DFT results

formula	space group	theory	K_0 [GPa]
trigonal Ti4W5	P-3m1, #164	EAM (force field)	222